Within HSE06, corrected for spin-orbit coupling, Hg$_{3}$AsS$_{4}$Cl (P6$_{3}$mc) is found to have a heat of formation of -0.33 eV per atom.
Within vdW-DF-cx, KIn(TeO$_{3}$)$_{2}$ (Pnma) is found to have a heat of formation of -1.42 eV per atom.
Within BLYP, Heusler Mn$_{2}$VAl is found to have a heat of formation of -0.30 eV per atom.
skutterudite EuOs$_{4}$Sb$_{12}$ was studied in HSE06, corrected for spin-orbit coupling, where its heat of formation equals -0.24 eV per atom.
NaBrO3 (P213) was studied in optB86b-vdW, where its heat of formation equals -0.67 eV per atom. Measurements on it find a formation enthalpy of -342.7 kJ/mol, or -0.7104 eV/atom (single crystal).
LaCuOSe (P4/nmm) was studied in BLYP, where its heat of formation equals -2.06 eV per atom.
Ba$_{2}$B$_{10}$O$_{17}$ (P$\bar{1}$) was studied in PBE0 (remark: it relaxed far from the starting structure), where its heat of formation equals -2.69 eV per atom.
Within r2SCAN, Ti$_{2}$AlN (titanium aluminum nitride) (P6$_{3}$/mmc) is found to have a heat of formation of -1.29 eV per atom.